DFT results

Task: estimate the PBEsol result for Pd2AgAuSb8 [I4/mmm, tetragonal].
Answer: volume 24.5 Å³/atom

Q: What does r2SCAN give for Bi3CuSiSe7 [P63, hexagonal]?
A: The volume is 26.5 Å³/atom.

Q: What does r2SCAN give for Pt8Sn [I4/mmm]?
A: The volume is 15.7 Å³/atom.

Q: What does PET-OMat-S (machine-learned potential) give for Ni2Cu13 [P-1, triclinic]?
A: The volume is 11.6 Å³/atom.

Task: estimate the PBEsol result for KCuH2 [I-42d, tetragonal].
Answer: volume 13.1 Å³/atom

Q: What does HISS give for TiNbAl2 [P4/mmm, tetragonal]?
A: The volume is 16.3 Å³/atom.

Q: What does r2SCAN give for FePtNi [C2, monoclinic]?
A: The volume is 12.8 Å³/atom.

Task: estimate the PET-MAD-S 1.6 (machine-learned potential) result for La8AgCu2 [C2/m].
Answer: volume 29.9 Å³/atom

Task: estimate the optPBE-vdW result for BaCa2MgSn2O8 [P-3, trigonal].
Answer: volume 15.0 Å³/atom

Q: What does rev-vdW-DF2 give for Pd10Sn2TeSe3 [Amm2, orthorhombic]?
A: The volume is 18.6 Å³/atom.

Q: What does SevenNet-0+D3(BJ) (machine-learned potential) give for In2Ga2S3Se [Cm]?
A: The volume is 24.7 Å³/atom.

Task: estimate the PBEsol result for RbCu2I3 [Pnma, orthorhombic].
Answer: volume 32.9 Å³/atom

Task: estimate the PBEsol result for InGa3Al4As8 [C2].
Answer: volume 23.5 Å³/atom

Q: What does PBEsol give for BaHfSe3 [P-1, triclinic]?
A: The volume is 27.5 Å³/atom.

Q: What does rVV10 give for FeNiSe4 [C2/m, monoclinic]?
A: The volume is 19.3 Å³/atom.

Q: What does HSE06 give for Ru3Ga [P63/mmc, hexagonal]?
A: The volume is 13.5 Å³/atom.